Computed values

[PBEsol] Q³ α-cristobalite SiO2(101) surface (4.9 SiOH nm⁻²), band of the torsion of OH bonded to Si (mixed with the bend of OH bonded to Hf; the lower in wavenumber of 2 such; one mode per cell) at the reacting site before the step O-Hf(C5H5)(OH)2* + H2O → O-Hf(OH)3* + CpH (earlier: HfCp(NMe2)3 binds at O-H and loses NMe2 as HNMe2, then H2O replaces the grafted group's NMe2 with OH, releasing HNMe2 (twice)), in-plane cell area of 1.6 nm² (remark: not checked against measurements; less sure, as it couples to atoms that were held; rough, from few k-points): in-plane IR intensity per cell (x + y) = 240 km/mol
[PBEsol] bare molybdenum (110) substrate, band of the bend of NH bonded to two Mo and N (the lower in wavenumber of 2 such; one mode per cell) at the reacting site after the step N2H4 → NHNH2* + H* (N2H4 dissociates at a bond to H), in-plane cell area of 1.1 nm² (remark: not checked against measurements; the product may have lower forms): infrared intensity per cell for polarization perpendicular to the surface = 0.3 km/mol
[rev-vdW-DF2] hydroxylated m-ZrO2(-111) with 4.5 bridging OH/nm², band of the O-H stretch of OH bonded to Hf and two Zr (one mode per cell) at the reacting site after the step O-H* + O-HfCl3* → (O)2HfCl2* + HCl (earlier: HfCl4 binds at O-H and loses Cl as HCl), in-plane cell area of 1.3 nm² (remark: not checked against measurements; the product may have lower forms): infrared intensity per cell for polarization perpendicular to the surface = 6.9 km/mol
[r2SCAN+rVV10] bare Ir(111), band of the symmetric Ru-O stretch of O bonded to Ir and Ru (one mode per cell) at the reacting site after the step RuO4 → RuO3* + O*, 1.0 nm² cell (remark: not checked against measurements; the product may have lower forms): infrared intensity per cell for polarization perpendicular to the surface = 2.0 km/mol
[PBEsol] sphalerite-type ZnS(110) with a 2:1 mix of molecular and dissociated (SH + H) H2S, totaling one molecule per surface Zn, band of the rock of SH2 bonded to Zn (mixed with the wag of SH2 bonded to Zn; 3 modes per cell) at the reacting site before the step S-H* + MoO2Cl2 → S-MoO2Cl* + HCl, in-plane cell area of 1.2 nm² (remark: not checked against measurements): infrared intensity per cell for polarization perpendicular to the surface = 2.9 km/mol
[r2SCAN+rVV10] (0001) face of beta-Si3N4 carrying 6.0 NH2 sites and 6.0 NH sites per nm², band of the rock of CH2 bonded to C and N (mixed with the rock of CH3 bonded to C; the lower in wavenumber of 2 such; one mode per cell) at the reacting site before the step N-Hf(NH2)(NEtMe)2* + NH3 → N-Hf(NH2)2(NEtMe)* + HNEtMe (earlier: Hf(NEtMe)4 binds at N-H and loses NEtMe as HNEtMe, then NH3 replaces the grafted group's NEtMe with NH2, releasing HNEtMe), in-plane cell area of 1.5 nm² (remark: not checked against measurements): infrared intensity per cell for polarization perpendicular to the surface = 0.4 km/mol
[rev-vdW-DF2] hydroxylated m-HfO2(-111) surface (OH coverage: 2.3 nm⁻² terminal, 2.3 nm⁻² bridging), band of the C-C stretch of CH2 bonded to C and Si (mixed with the C-C stretch of CH3 bonded to C; rock of CH3 bonded to C; the lower in wavenumber of 2 such; one mode per cell) at the reacting site after the step O-H* + Si(nPr)Cl3 → O-Si(nPr)Cl2* + HCl, in-plane cell area of 1.3 nm² (remark: not checked against measurements; the product may have lower forms): infrared intensity per cell for polarization perpendicular to the surface = 8.9 km/mol
[PBEsol] otherwise H-terminated Si(110), band of the bend of SiH bonded to three Si (4 modes per cell) beside the reacting site before the step Si2H6(g) → SiH3* + SiH3* (at two bonded surface atoms (bare Ge and bare Ge)), in-plane cell area of 1.3 nm² (remark: not checked against measurements): infrared intensity per cell for polarization perpendicular to the surface = 1.6 km/mol
[PBEsol] amorphous InGaZnO4 surface carrying 6.9 × 10¹⁴ OH/cm², band of the O-H stretch of hydrogen-bonded OH bonded to Ga and In (one mode per cell) at the reacting site after the step O-H* + TiCl4 → O-TiCl3* + HCl, in-plane cell area of 1.2 nm² (remark: not checked against measurements; one small patch, and a learned potential made the glass; the product may have lower forms; rough, from few k-points): in-plane IR intensity per cell (x + y) = 840 km/mol
[rev-vdW-DF2] bare ruthenium (0001) substrate, band of the antisymmetric C-H stretch of CH3 bonded to three Ru (2 modes per cell) at the reacting site after the step OMe* → O* + CH3* (earlier: OMe is adsorbed alone), in-plane cell area of 1.0 nm² (remark: not checked against measurements; the product may have lower forms): infrared intensity per cell for polarization perpendicular to the surface = 0.0 km/mol
[PBEsol] clean (100) face of germanium with p(2×2)-ordered buckled dimers, band of the Mo-O stretch of O bonded to Ge and Mo (one mode per cell) at the reacting site after the step MoO2Cl* → MoO2* + Cl* (earlier: MoO2Cl2 dissociates at its bond to Cl), in-plane cell area of 1.3 nm² (remark: not checked against measurements; the product may have lower forms; rough, from few k-points): in-plane IR intensity per cell (x + y) = 460 km/mol
[PBEsol] AlN(10-10) with 1 ML NH2 atop surface Al and 1 ML H atop surface N (one per site), band of the Al-N stretch of NH2 bonded to Al (mixed with the motion of the slab's own bonds; the lower in wavenumber of 2 such; 5 modes per cell) at the reacting site before the step N-H* + HfCl4 → N-HfCl3* + HCl, in-plane cell area of 0.9 nm² (remark: not checked against measurements; rough, from few k-points): in-plane IR intensity per cell (x + y) = 51 km/mol
[rev-vdW-DF2] MgO(111) surface carrying 13.1 bridging OH groups per nm², band of the antisymmetric C-H stretch of CH3 bonded to N (3 modes per cell) at the reacting site after the step O-H* + Hf(NMe2)4 → O-Hf(NMe2)3* + HNMe2, in-plane cell area of 0.9 nm² (remark: not checked against measurements; the product may have lower forms): infrared intensity per cell for polarization perpendicular to the surface = 4.2 km/mol
[r2SCAN+rVV10] bare copper (111) substrate, band of the Mo-O stretch of O bonded to Mo (one mode per cell) at the reacting site after the step MoOCl4 → MoOCl3* + Cl*, in-plane cell area of 0.9 nm² (remark: not checked against measurements; the product may have lower forms): infrared intensity per cell for polarization perpendicular to the surface = 34 km/mol
[PBEsol] bare GaAs(110), band of the Ga-N stretch of N bonded to two C and Ga (mixed with the skeletal bend at N bonded to two C and Ga; the higher in wavenumber of 2 such; one mode per cell) at the reacting site after the step SiMe3(NMe2) → SiMe3* + NMe2*, 1.4 nm² cell (remark: not checked against measurements; the product may have lower forms): infrared intensity per cell for polarization perpendicular to the surface = 2.4 km/mol
[r2SCAN+rVV10] hydroxylated alpha-Al2O3 (0001) carrying 15.3 × 10¹⁴ bridging OH/cm², band of the bend of OH bonded to two Al (the highest in wavenumber of 3 such; one mode per cell) at the reacting site before the step O-H* + SiPh(OMe)3 → O-SiPh(OMe)2* + MeOH, in-plane cell area of 1.4 nm² (remark: not checked against measurements): infrared intensity per cell for polarization perpendicular to the surface = 2.7 km/mol